Relaxed structures from a DFT study of HCOOH adsorbed on Si(111), with one Cl on each top Si atom

They can include metastable forms and reference structures, such as a clean host or a free molecule. Learned potentials proposed many of the starting structures, and made any amorphous part.

A slab (CCl9H11O2Si54), relaxed in r2SCAN+rVV10 with the first 27 atoms held:
77
Lattice="11.531 0 0 -5.7655 9.9862 0 0 0 28" pbc="T T F"
H 1.921 1.11 5
H 5.765 1.11 5
H 9.609 1.11 5
H 0 4.439 5
H 3.843 4.439 5
H 7.687 4.439 5
H -1.922 7.767 5
H 1.921 7.767 5
H 5.765 7.767 5
Si 1.922 1.11 6.495
Si 5.766 1.11 6.495
Si 9.609 1.11 6.495
Si 0 4.438 6.495
Si 3.844 4.438 6.495
Si 7.687 4.438 6.495
Si -1.922 7.767 6.495
Si 1.922 7.767 6.495
Si 5.766 7.767 6.495
Si 0 0 7.28
Si 3.844 0 7.28
Si 7.687 0 7.28
Si -1.922 3.329 7.28
Si 1.922 3.329 7.28
Si 5.766 3.329 7.28
Si -3.844 6.657 7.28
Si 0 6.657 7.28
Si 3.844 6.657 7.28
Si 0 0 9.628
Si 3.845 -0.001 9.628
Si 7.686 -0.001 9.629
Si -1.922 3.33 9.629
Si 1.923 3.329 9.628
Si 5.767 3.328 9.628
Si -3.843 6.657 9.628
Si 0 6.657 9.629
Si 3.844 6.657 9.628
Si 0.001 2.219 10.414
Si 3.845 2.219 10.413
Si 7.689 2.218 10.415
Si -1.921 5.548 10.418
Si 1.922 5.548 10.416
Si 5.767 5.547 10.413
Si -3.843 8.876 10.412
Si 0 8.875 10.418
Si 3.844 8.876 10.414
Si 0.001 2.221 12.769
Si 3.847 2.22 12.768
Si 7.686 2.22 12.771
Si 1.922 5.548 12.771
Si 5.767 5.544 12.768
Si -1.921 5.551 12.774
Si -3.84 8.874 12.766
Si -0.002 8.875 12.773
Si 3.842 8.874 12.769
Si 1.924 1.109 13.529
Si 5.767 1.107 13.543
Si 9.611 1.108 13.534
Si 0 4.439 13.543
Si 3.844 4.438 13.54
Si 7.69 4.438 13.544
Si 1.921 7.766 13.543
Si 5.767 7.765 13.53
Si -1.922 7.767 13.553
Cl 1.947 1.108 15.595
Cl 5.769 1.108 15.603
Cl 9.612 1.107 15.603
Cl 0.001 4.434 15.604
Cl 3.847 4.436 15.602
Cl 7.69 4.437 15.604
Cl 5.777 7.742 15.597
Cl -1.95 7.784 15.607
Cl 1.926 7.768 15.604
H -5.676 9.898 17.215
O 11.494 0.024 18.174
O -3.829 8.915 18.249
C -4.753 9.454 18.793
H -4.866 9.567 19.881

A slab (CCl9H11O2Si54), relaxed in r2SCAN+rVV10 with the first 27 atoms held:
77
Lattice="11.531 0 0 -5.7655 9.9862 0 0 0 28" pbc="T T F"
H 1.921 1.11 5
H 5.765 1.11 5
H 9.609 1.11 5
H 0 4.439 5
H 3.843 4.439 5
H 7.687 4.439 5
H -1.922 7.767 5
H 1.921 7.767 5
H 5.765 7.767 5
Si 1.922 1.11 6.495
Si 5.766 1.11 6.495
Si 9.609 1.11 6.495
Si 0 4.438 6.495
Si 3.844 4.438 6.495
Si 7.687 4.438 6.495
Si -1.922 7.767 6.495
Si 1.922 7.767 6.495
Si 5.766 7.767 6.495
Si 0 0 7.28
Si 3.844 0 7.28
Si 7.687 0 7.28
Si -1.922 3.329 7.28
Si 1.922 3.329 7.28
Si 5.766 3.329 7.28
Si -3.844 6.657 7.28
Si 0 6.657 7.28
Si 3.844 6.657 7.28
Si 0 0 9.629
Si 3.844 0 9.629
Si 7.688 -0.001 9.628
Si -1.921 3.329 9.629
Si 1.922 3.329 9.629
Si 5.767 3.329 9.628
Si -3.843 6.657 9.629
Si -0.002 6.656 9.629
Si 3.844 6.657 9.628
Si 0.001 2.219 10.415
Si 3.845 2.219 10.414
Si 7.689 2.218 10.414
Si -1.922 5.547 10.419
Si 1.922 5.548 10.414
Si 5.767 5.548 10.414
Si -3.843 8.876 10.415
Si 0.001 8.875 10.415
Si 3.844 8.876 10.415
Si -0.001 2.22 12.771
Si 3.845 2.219 12.77
Si 7.69 2.222 12.768
Si -1.925 5.546 12.776
Si 1.919 5.548 12.769
Si 5.77 5.548 12.768
Si -3.843 8.874 12.771
Si 0 8.874 12.77
Si 3.845 8.876 12.771
Si 1.923 1.109 13.536
Si 5.77 1.108 13.533
Si 9.609 1.108 13.543
Si 0 4.438 13.544
Si 3.845 4.441 13.531
Si -1.921 7.766 13.544
Si 1.924 7.767 13.541
Si 5.766 7.765 13.543
Si 7.686 4.436 13.553
Cl 1.924 1.109 15.604
Cl 5.789 1.109 15.6
Cl 9.611 1.11 15.603
Cl 0.005 4.434 15.605
Cl 7.657 4.419 15.607
Cl 3.856 4.456 15.598
Cl -1.921 7.77 15.605
Cl 1.924 7.765 15.603
Cl 5.769 7.764 15.603
H 3.937 2.274 17.23
O 3.782 2.197 18.188
O 5.724 3.344 18.278
C 4.796 2.806 18.816
H 4.65 2.738 19.903

A slab (CCl9H11O2Si54), relaxed in r2SCAN+rVV10 with the first 27 atoms held:
77
Lattice="11.531 0 0 -5.7655 9.9862 0 0 0 28" pbc="T T F"
H 1.921 1.11 5
H 5.765 1.11 5
H 9.609 1.11 5
H 0 4.439 5
H 3.843 4.439 5
H 7.687 4.439 5
H -1.922 7.767 5
H 1.921 7.767 5
H 5.765 7.767 5
Si 1.922 1.11 6.495
Si 5.766 1.11 6.495
Si 9.609 1.11 6.495
Si 0 4.438 6.495
Si 3.844 4.438 6.495
Si 7.687 4.438 6.495
Si -1.922 7.767 6.495
Si 1.922 7.767 6.495
Si 5.766 7.767 6.495
Si 0 0 7.28
Si 3.844 0 7.28
Si 7.687 0 7.28
Si -1.922 3.329 7.28
Si 1.922 3.329 7.28
Si 5.766 3.329 7.28
Si -3.844 6.657 7.28
Si 0 6.657 7.28
Si 3.844 6.657 7.28
Si 0 -0.001 9.629
Si 7.688 -0.001 9.628
Si -1.921 3.329 9.629
Si 1.922 3.329 9.629
Si 5.768 3.329 9.628
Si -3.842 6.657 9.629
Si -0.001 6.656 9.628
Si 3.844 6.657 9.628
Si -1.921 9.985 9.629
Si 0.001 2.218 10.416
Si 3.846 2.219 10.413
Si 7.69 2.218 10.414
Si -1.921 5.547 10.42
Si 1.922 5.548 10.414
Si 5.767 5.548 10.414
Si -3.843 8.876 10.416
Si 0.001 8.874 10.414
Si 3.845 8.875 10.416
Si 0 2.219 12.771
Si 3.845 2.218 12.769
Si 7.692 2.221 12.768
Si -1.924 5.545 12.777
Si 1.92 5.547 12.769
Si 5.769 5.547 12.768
Si -3.843 8.873 12.772
Si 0 8.872 12.769
Si 3.845 8.875 12.771
Si 1.924 1.108 13.537
Si 5.771 1.107 13.53
Si 9.611 1.107 13.542
Si 0 4.437 13.543
Si 3.845 4.439 13.532
Si -1.921 7.765 13.545
Si 1.924 7.766 13.541
Si 5.766 7.764 13.544
Si 7.686 4.436 13.553
Cl 1.931 1.11 15.606
Cl 5.786 1.1 15.597
Cl 9.614 1.108 15.603
Cl 0.006 4.432 15.605
Cl 7.657 4.419 15.607
Cl 3.861 4.455 15.599
Cl -1.921 7.769 15.605
Cl 1.923 7.764 15.602
Cl 5.769 7.761 15.604
H 3.965 2.33 17.266
O 3.921 2.117 18.214
O 5.673 3.539 18.298
C 4.897 2.797 18.832
H 4.879 2.57 19.907

A slab (CCl9H11O2Si54), relaxed in r2SCAN+rVV10 with the first 27 atoms held:
77
Lattice="11.531 0 0 -5.7655 9.9862 0 0 0 28" pbc="T T F"
H 1.921 1.11 5
H 5.765 1.11 5
H 9.609 1.11 5
H 0 4.439 5
H 3.843 4.439 5
H 7.687 4.439 5
H -1.922 7.767 5
H 1.921 7.767 5
H 5.765 7.767 5
Si 1.922 1.11 6.495
Si 5.766 1.11 6.495
Si 9.609 1.11 6.495
Si 0 4.438 6.495
Si 3.844 4.438 6.495
Si 7.687 4.438 6.495
Si -1.922 7.767 6.495
Si 1.922 7.767 6.495
Si 5.766 7.767 6.495
Si 0 0 7.28
Si 3.844 0 7.28
Si 7.687 0 7.28
Si -1.922 3.329 7.28
Si 1.922 3.329 7.28
Si 5.766 3.329 7.28
Si -3.844 6.657 7.28
Si 0 6.657 7.28
Si 3.844 6.657 7.28
Si -0.001 -0.001 9.629
Si 3.845 -0.001 9.629
Si 7.688 0 9.629
Si -1.922 3.329 9.629
Si 1.922 3.328 9.628
Si 5.767 3.329 9.629
Si -3.843 6.659 9.628
Si 0 6.658 9.628
Si 3.844 6.658 9.628
Si 0.001 2.219 10.414
Si 3.845 2.219 10.414
Si 7.688 2.218 10.416
Si -1.922 5.549 10.414
Si 1.923 5.547 10.413
Si 5.767 5.549 10.414
Si -3.843 8.877 10.416
Si 0.002 8.876 10.418
Si 3.844 8.876 10.418
Si -0.002 2.218 12.77
Si 3.847 2.218 12.769
Si 7.688 2.219 12.772
Si -1.923 5.55 12.768
Si 1.923 5.552 12.767
Si 5.768 5.55 12.768
Si -3.843 8.875 12.772
Si 0.004 8.875 12.774
Si 3.842 8.875 12.774
Si 1.923 1.111 13.535
Si 5.768 1.108 13.543
Si 9.61 1.108 13.543
Si 0 4.439 13.531
Si 3.846 4.439 13.53
Si 7.689 4.438 13.541
Si -1.919 7.768 13.544
Si 5.765 7.768 13.544
Si 1.923 7.765 13.554
Cl 1.924 1.112 15.603
Cl 5.765 1.11 15.605
Cl 9.614 1.109 15.605
Cl 7.689 4.439 15.602
Cl -0.011 4.457 15.598
Cl 3.86 4.458 15.597
Cl 1.925 7.731 15.608
Cl -1.92 7.768 15.604
Cl 5.767 7.768 15.604
H 1.928 3.455 17.217
O 1.919 3.286 18.175
O 1.945 5.542 18.26
C 1.928 4.471 18.8
H 1.916 4.314 19.888
